Calculated properties

| Formula | Case | Method | Effective coordination number of N | Mean bond length of N [Å] |
|---|---|---|---|---|
| GaN with dual cation substitution by Zn (8.33%) and Zr (8.33%) in the layered-hexagonal (h-BN-type) phase, layers held planar | ε_xx = ε_yy = -2% referred to the wurtzite phase's (0001) plane, one SQS realization, Ga40Zn4Zr4N48 | r2SCAN+rVV10 | 3.1 | 1.843 |
| rock salt GaN with Be on 8.33% of the cation sites and Ti on 8.33% of the cation sites | stress-free, one quasi-random Ga40Be4Ti4N48 cell | r2SCAN+rVV10 | 5.3 | 2.057 |
| AlN with dual cation substitution by Zn (12.5%) and Sn (12.5%) in the layered-hexagonal (h-BN-type) phase, layers held planar | relaxed lattice parameters and positions (zero stress), one Al36Zn6Sn6N48 SQS, no configurational averaging | r2SCAN+rVV10 | 4.2 | 1.969 |
| GaN with dual cation substitution by Mg (4.17%) and Ge (4.17%) in the layered-hexagonal (h-BN-type) phase, layers held planar | relaxed lattice parameters and positions (zero stress), one Ga44Mg2Ge2N48 SQS, no configurational averaging | r2SCAN+rVV10 | 3.6 | 1.942 |
| cubic zinc-blende AlN with 8.33% of the cations substituted by Ga and 8.33% by Gd | relaxed lattice parameters and positions (zero stress), one Al40Ga4Gd4N48 SQS, no configurational averaging | r2SCAN+rVV10 | 3.8 | 1.913 |
| cubic zinc-blende AlN with 16.7% of the cations substituted by Ca and 16.7% by Ge | relaxed lattice parameters and positions (zero stress), one Al32Ca8Ge8N48 SQS, no configurational averaging | r2SCAN+rVV10 | 3.5 | 1.909 |
| GaN with dual cation substitution by Li (16.7%) and Ta (16.7%) in the layered-hexagonal (h-BN-type) phase, layers held planar | relaxed lattice parameters and positions (zero stress), one Ga32Li8Ta8N48 SQS, no configurational averaging | r2SCAN+rVV10 | 3.9 | 1.983 |